Task: estimate the r2SCAN, from the optical spectrum result for Ca₃PdGa₅ [#189].
Answer: plasma energy of the free electrons 5.21 eV

Task: estimate the PBEsol, from the optical spectrum result for SrHg₂Sn₂ [#139] (wavelength: 800, thickness: 10).
Answer: plasma energy of the free electrons 4.76 eV

Task: estimate the r2SCAN+rVV10, from the optical spectrum result for SrAs [#194].
Answer: plasma energy of the free electrons 4.52 eV

Task: estimate the r2SCAN, from the optical spectrum result for PdAsS [#29].
Answer: plasma energy of the free electrons 3.40 eV